{"formula": "a-InGaZnO (In:Ga:Zn = 1:4:1)", "case": "O atom (bonded to 2 Ga and 1 Zn; 2.54 Å from the defect) at an O vacancy holding two H (charge 0; as two H on metals; the missing O was bonded to 3 Ga and 1 Zn; nearest metals Ga at 1.7 Å, Ga at 2.0 Å, Ga at 2.4 Å, Zn at 2.7 Å and Ga at 3.5 Å)", "xc": "r²SCAN", "remark": "such values missed their lab check; a learned potential made the glass", "quadrupole coupling C_Q of ¹⁷O [MHz]": 5.74, "field-gradient asymmetry η": 0.74}
{"formula": "amorphous-phase Ga2O3", "case": "O atom (bonded to 3 Ga; 3.94 Å from the defect) at interstitial H (charge -1; as a hydroxyl; nearest metals Ga at 2.4 Å, Ga at 2.6 Å, Ga at 3.0 Å, Ga at 3.4 Å and Ga at 3.4 Å)", "xc": "LAK on r2SCAN geometries", "remark": "such values missed their lab check; a learned potential made the glass; metals trap two of the electrons; includes a lasting rearrangement of the glass", "quadrupole coupling C_Q of ¹⁷O [MHz]": 6.38}
{"formula": "amorphous In-Ga mixed oxide with a molar In-to-Ga ratio of 2:1", "case": "O atom (bonded to 2 In and 1 Ga at 1.83 to 2.26 Å), defect-free quenched configuration #7", "xc": "LAK on r2SCAN geometries", "remark": "such values missed their lab check; a learned potential made the glass", "quadrupole coupling C_Q of ¹⁷O [MHz]": 3.77}
{"formula": "amorphous Ga-Zn mixed oxide with a molar Ga-to-Zn ratio of 1:2", "case": "O atom (bonded to 1 Ga and 3 Zn; 3.57 Å from the defect) at interstitial H (charge -1; as a hydroxyl; nearest metals Ga at 2.3 Å, Zn at 2.4 Å, Ga at 2.6 Å, Ga at 2.7 Å and Zn at 2.8 Å)", "xc": "r²SCAN", "remark": "such values missed their lab check; a learned potential made the glass; it may ionize in a larger cell; metals trap two of the electrons, and in HSE06 such forms are almost never as stable as charge +1", "quadrupole coupling C_Q of ¹⁷O [MHz]": -2.42, "field-gradient asymmetry η": 0.17}
{"formula": "a-InGaZnO (In:Ga:Zn = 1:2:1)", "case": "O atom (bonded to 2 Ga; to 1 In and 2 Ga without the defect; 1.99 Å from the defect) at interstitial H (charge -1; as a hydroxyl; nearest metals Zn at 2.5 Å, Ga at 2.5 Å, Ga at 2.6 Å, Zn at 2.9 Å and Ga at 3.1 Å)", "xc": "HSE06 on r2SCAN geometries", "remark": "such values missed their lab check; a learned potential made the glass; it may ionize in a larger cell; metals trap two of the electrons, and in HSE06 such forms are almost never as stable as charge +1; includes a lasting rearrangement of the glass", "quadrupole coupling C_Q of ¹⁷O [MHz]": -6.25}
{"formula": "amorphous In-Ga mixed oxide with a molar In-to-Ga ratio of 1:5", "case": "O atom (of a hydroxyl; neighbours Ga at 1.99 Å (which has 5 O), Ga at 1.99 Å (4 O), Ga at 2.03 Å (5 O); H at 0.998 Å; 1.0 Å from the defect) at an O vacancy with two H 4.2 and 7.2 Å away (charge +2; as one H on metal and a hydroxyl; the missing O was bonded to 3 Ga; the metals nearest to the vacant site are Ga at 1.9 Å, Ga at 2.2 Å, Ga at 2.3 Å, Ga at 3.0 Å and Ga at 3.0 Å)", "xc": "LAK on r2SCAN geometries", "remark": "such values missed their lab check; a learned potential made the glass", "quadrupole coupling C_Q of ¹⁷O [MHz]": -4.41, "field-gradient asymmetry η": 0.47}
{"formula": "amorphous In-Zn oxide (In:Zn = 5:1)", "case": "O atom (bonded to 3 In and 1 Zn; 2.86 Å from the defect) at interstitial H (charge -1; as a hydroxyl; nearest metals Zn at 2.5 Å, In at 2.6 Å, In at 2.6 Å, In at 2.7 Å and In at 3.1 Å)", "xc": "LAK on r2SCAN geometries", "remark": "such values missed their lab check; a learned potential made the glass; it may ionize in a larger cell; metals trap two of the electrons, and in HSE06 such forms are almost never as stable as charge +1; includes a lasting rearrangement of the glass", "quadrupole coupling C_Q of ¹⁷O [MHz]": 3.13}
{"formula": "amorphous Ga-Zn mixed oxide with a molar Ga-to-Zn ratio of 2:1", "case": "O atom (bonded to 3 Ga; 2.97 Å from the defect) at interstitial H (charge +1; as a hydroxyl; nearest metals Ga at 2.4 Å, Zn at 2.4 Å, Ga at 2.6 Å, Ga at 3.1 Å and Ga at 3.3 Å)", "xc": "r²SCAN", "remark": "such values missed their lab check; a learned potential made the glass", "quadrupole coupling C_Q of ¹⁷O [MHz]": 6.91, "field-gradient asymmetry η": 0.31}
{"formula": "a-InGaZnO (In:Ga:Zn = 2:3:1)", "case": "O atom (bonded to 3 In and 1 Ga; 2.41 Å from the defect) at an O vacancy (charge +2; the missing O was bonded to 2 In, 1 Ga and 1 Zn; nearest metals In at 2.1 Å, Ga at 2.2 Å, In at 2.3 Å, Zn at 2.6 Å and In at 3.2 Å)", "xc": "r²SCAN", "remark": "such values missed their lab check; a learned potential made the glass", "quadrupole coupling C_Q of ¹⁷O [MHz]": -2.74, "field-gradient asymmetry η": 0.62}
{"formula": "amorphous Ga-Zn mixed oxide with a molar Ga-to-Zn ratio of 1:1", "case": "O atom (bonded to 1 Ga and 3 Zn; to 1 Ga and 2 Zn without the defect; 3.09 Å from the defect) at interstitial H (charge -1; as H on metal; nearest metals Zn at 1.7 Å, Ga at 1.8 Å, Zn at 3.1 Å, Zn at 3.2 Å and Ga at 3.2 Å)", "xc": "r²SCAN", "remark": "such values missed their lab check; a learned potential made the glass; usually not the lowest form at this charge", "quadrupole coupling C_Q of ¹⁷O [MHz]": -3.84, "field-gradient asymmetry η": 0.71}
{"formula": "amorphous In-Ga mixed oxide with a molar In-to-Ga ratio of 1:2", "case": "O atom (bonded to 1 In and 2 Ga; 3.82 Å from the defect) at interstitial H (charge -1; as a hydroxyl; nearest metals Ga at 2.5 Å, In at 2.7 Å, Ga at 2.8 Å, Ga at 3.0 Å and In at 3.1 Å)", "xc": "HSE06 on r2SCAN geometries", "remark": "such values missed their lab check; a learned potential made the glass; metals trap two of the electrons, and in HSE06 such forms are almost never as stable as charge +1", "quadrupole coupling C_Q of ¹⁷O [MHz]": 5.45}
{"formula": "amorphous In-Zn mixed oxide with a molar In-to-Zn ratio of 1:5", "case": "O atom (bonded to 4 Zn; 3.26 Å from the defect) at an O vacancy holding one H (charge +1; as H on metal; the missing O was bonded to 4 Zn; nearest metals Zn at 1.9 Å, Zn at 2.0 Å, Zn at 2.1 Å, Zn at 3.1 Å and Zn at 3.1 Å)", "xc": "r²SCAN", "remark": "such values missed their lab check; a learned potential made the glass", "quadrupole coupling C_Q of ¹⁷O [MHz]": -1.34, "field-gradient asymmetry η": 0.86}
{"formula": "a-InGaZnO (In:Ga:Zn = 3:1:1)", "case": "O atom (bonded to 4 In; 3.31 Å from the defect) at an O vacancy holding one H (charge +1; as H on metal; the missing O was bonded to 4 In; nearest metals In at 2.1 Å, In at 2.2 Å, In at 2.6 Å, In at 2.6 Å and In at 3.7 Å)", "xc": "r²SCAN", "remark": "such values missed their lab check; a learned potential made the glass", "quadrupole coupling C_Q of ¹⁷O [MHz]": -4.59, "field-gradient asymmetry η": 0.32}
{"formula": "amorphous In-Zn mixed oxide with a molar In-to-Zn ratio of 2:1", "case": "O atom (bonded to 4 In; 2.66 Å from the defect) at an O vacancy holding two H (charge +2; as one H on metal and a hydroxyl; the missing O was bonded to 4 In; nearest metals In at 1.9 Å, In at 2.0 Å, In at 2.4 Å, In at 2.6 Å and In at 3.3 Å)", "xc": "r²SCAN", "remark": "such values missed their lab check; a learned potential made the glass; includes a lasting rearrangement of the glass", "quadrupole coupling C_Q of ¹⁷O [MHz]": -2.11, "field-gradient asymmetry η": 0.61}
{"formula": "amorphous In-Ga mixed oxide with a molar In-to-Ga ratio of 3:1", "case": "O atom (bonded to 4 In; 3.48 Å from the defect) at interstitial H (charge +1; as a hydroxyl; nearest metals Ga at 2.2 Å, In at 2.6 Å, In at 3.0 Å, Ga at 3.1 Å and In at 3.2 Å)", "xc": "LAK on r2SCAN geometries", "remark": "such values missed their lab check; a learned potential made the glass", "quadrupole coupling C_Q of ¹⁷O [MHz]": -1.80}
{"formula": "amorphous Ga-Zn mixed oxide with a molar Ga-to-Zn ratio of 5:1", "case": "O atom (bonded to 2 Ga and 1 Zn at 1.79 to 1.97 Å), defect-free quenched configuration #8", "xc": "LAK on r2SCAN geometries", "remark": "such values missed their lab check; a learned potential made the glass", "quadrupole coupling C_Q of ¹⁷O [MHz]": 5.30}